Q: What does r²SCAN give for SiGe (space group Cm) (remark: doubtful: it includes the strain energy of another functional's geometry)?
A: The energy of formation is 0.0 eV/atom.

Q: What does PBE give for tetragonal yttrium scandium aluminum nitride YSc<sub>4</sub>AlN<sub>6</sub> (space group P4mm) (remark: doubtful: it includes the strain energy of another functional's geometry)?
A: The energy of formation is -1.6 eV/atom.

Q: What does PBE give for trigonal La-Au-Mg-Sn compound La<sub>2</sub>Au<sub>2</sub>MgSn (space group P3m1)?
A: The energy of formation is -0.7 eV/atom.

Q: What does SevenNet-0+D3(BJ) (machine-learned potential) give for Pb2ZrGeO6 (space group I4mm) (Amm2 order with 100% unlike pairs)?
A: The energy of formation is -2.0 eV/atom.

Task: estimate the LDA result for rhombohedral strontium aluminum hafnium oxide SrAl<sub>2</sub>HfO<sub>6</sub> (space group R32) (remark: doubtful: it includes the strain energy of another functional's geometry).
Answer: energy of formation -3.6 eV/atom

Task: estimate the optB88-vdW result for tetragonal strontium zirconium osmium oxide Sr<sub>3</sub>ZrOsO<sub>7</sub> (space group I4mm) (remark: doubtful: it includes the strain energy of another functional's geometry).
Answer: energy of formation -3.0 eV/atom

Task: estimate the PBEsol result for PdAu4Cu3Sn4 (space group C2/m).
Answer: energy of formation -0.1 eV/atom

Q: What does PBE give for cubic Sc-Li-Sn compound ScLiSn (space group F-43m)?
A: The energy of formation is -0.4 eV/atom.